First-principles data

MnSn3 [Cmce], 119Sn Mössbauer spectrum
functional: r²SCAN
mean isomer shift against CaSnO3 or SnO2: 2.28 mm/s

MgNiAs [P4/nmm]
functional: r²SCAN
plasma frequency: 4.01 eV
rms Fermi velocity: 4.33 ×10⁵ m/s
resistivity times mean free path: 13.8 ×10⁻¹⁶ Ω m²
lowest plasma frequency: 3.55 eV
highest plasma frequency: 4.22 eV
resistivity times mean free path along best axis: 12.5 ×10⁻¹⁶ Ω m²